Formula	Symmetry	Case	Functional	Remark	Result
ZnCdMg$_2$Te$_4$	Cm	uniaxially strained by -1.5% along [010]	DFT (r2SCAN)	without LO-TO splitting	highest-frequency Γ mode without LO–TO splitting 270 cm^-1
CuScMg$_2$	F$\bar{4}$3m	-	AM05+SOC	-	V/N 18.4 Å³ per atom